reaction Mo(acac)3(g) + 6 O3(g) → Mo(s) + 9 CO2(g) + 6 CO(g) + 21/2 H2(g), acac: acetylacetonate / rev-vdW-DF2 (remark: this method missed its lab check, putting depositions too far uphill) / electronic reaction energy -32.72 eV / reaction free energy with each gas at 1 bar (200 °C) -46.80 eV / reaction free energy with each gas at 1 bar (300 °C) -49.28 eV / reaction free energy with each gas at 1 bar (400 °C) -51.77 eV